Calculated properties

Be on the Ga site (BeGa) in wurtzite GaN in P6₃mc (charge 0, spin 1/2, about C3v symmetry, nucleus: Ga with 4 N at 1.93 to 1.95 Å, 1.94 Å from the atom with the most spin, mean of 3 alike) was studied in DD-PBE0 on HSE06 geometries, where its quadrupole coupling eQVzz/h of ⁶⁹Ga equals 13.8 MHz and its net spin on the atom (in its Voronoi cell) equals -0.005 electrons.
Within PBE0-D3(BJ)//ωB97X-D3(BJ), the gas-phase protolysis MoH2Cp2 + H2O2 → MoH(OOH)Cp2 + H2 (remark: the same calculation in ωB97M-V missed its lab check on transition metals' reaction enthalpies) is found to have a reaction enthalpy at 298 K of 3.3 kJ/mol.